[TASK] K2LiSb (space group R3m) (remark: doubtful): orientationally averaged effective hole mass (harmonic average) = 0.688 m_e
[PBEsol] InAl5P6 (space group P3m1): orientationally averaged effective hole mass (harmonic average) = 0.388 m_e, G_Hill = 41.36 GPa, modulus of elasticity (Hill average) = 106.4 GPa, elastic stiffness constant C11 = 143.2 GPa, elastic stiffness constant C12 = 58.56 GPa
[PBEsol] Sr4N2HI (space group R-3m) (remark: doubtful): orientationally averaged effective hole mass (harmonic average) = 3.177 m_e
[PBEsol] Cs2AuBr (space group R-3m) (remark: doubtful): orientationally averaged effective hole mass (harmonic average) = 2.109 m_e
[LDA] Ge2PtSe2S4 (space group Cm): orientationally averaged effective hole mass (harmonic average) = 0.546 m_e
[PBEsol] LiIBr2 (space group P63/mmc): orientationally averaged effective hole mass (harmonic average) = 1.087 m_e, elastic stiffness constant C11 = 21.58 GPa, elastic stiffness constant C12 = 8.44 GPa, elastic stiffness constant C13 = 12.28 GPa, elastic stiffness constant C33 = 94.78 GPa
[r2SCAN] GaSbTa2O8 (space group P2): orientationally averaged effective hole mass (harmonic average) = 1.075 m_e, highest Gamma-point phonon wavenumber of the calculated cell = 846.4 cm⁻¹
[r2SCAN+D3(BJ)] TiSn3SSe7 (space group P3m1): orientationally averaged effective hole mass (harmonic average) = 0.191 m_e
[PBEsol] KLiBe2Bi2 (space group P-3m1): orientationally averaged effective hole mass (harmonic average) = 0.131 m_e, elastic stiffness constant C11 = 90.82 GPa, elastic stiffness constant C12 = 20.70 GPa, elastic stiffness constant C13 = 11.44 GPa, elastic stiffness constant C33 = 46.57 GPa
[r2SCAN+D4] bismuth selenide iodide (BiSeI) (space group C2/m): orientationally averaged effective hole mass (harmonic average) = 0.770 m_e
[LDA] In2S2Te (space group I4_1md) (remark: doubtful): orientationally averaged effective hole mass (harmonic average) = 0.492 m_e
[PBEsol] Ga7N3As4 (space group R3): orientationally averaged effective hole mass (harmonic average) = 0.763 m_e
[r2SCAN] Cs2BaMg2S4 (space group C2/m) (remark: doubtful): orientationally averaged effective hole mass (harmonic average) = 1.273 m_e
[PBEsol] CsRbIn2Cl6 (space group Cm) (remark: doubtful): orientationally averaged effective hole mass (harmonic average) = 1.976 m_e
[r2SCAN+D4] Cs2LiAg3F6 (space group C2) (remark: doubtful): orientationally averaged effective hole mass (harmonic average) = 3.385 m_e
[r2SCAN] YAl2CNO (space group R-3m): orientationally averaged effective hole mass (harmonic average) = 0.452 m_e